With r2SCAN meta-GGA, we obtain for Pt_Ga in GaInO4Zn (P2/m) (ordered cation sublattice, most stable configuration taken separately for each charge state) (remark: not checked against measurements) an E(+/0) - E_VBM of 0.54 eV, a rate of change with pressure of ET − EV for the (+1/0) level of -8 meV/GPa and a pressure derivative of the (+1/0) level depth below the conduction-band minimum of 28 meV/GPa.